Computed values

amorphous In-Ga oxide (In:Ga = 2:1), Ga atom (bonded to 4 O; to 5 O without the defect; 2.15 Å from the defect) at an O vacancy (charge +2; the missing O was bonded to 2 In and 2 Ga; nearest metals In at 2.1 Å, Ga at 2.2 Å, In at 2.2 Å, Ga at 2.5 Å and Ga at 3.7 Å) by r²SCAN (remark: not checked against measurements; a learned potential made the glass; without the cell's charged background, about 0.2 eV higher per unit of positive charge; with the core hole its sign may differ) => Ga 1s binding energy shift without final-state effects, relative to the Ga average in the defect-free film 0.23 eV, initial-state ΔBE(Ga 1s) vs. the same atom without the defect 0.44 eV
zinc-blende Si0.5Ge0.5, Se_Si defect, quasi-T_d defect in the ordered alloy, charge q = +1, spin state S = 1/2 by r²SCAN on HSE06 geometries => total spin population on the Ge atoms 0.72 electrons, total spin population on the Se atoms 0.03 electrons, total spin population on the Si atoms 0.26 electrons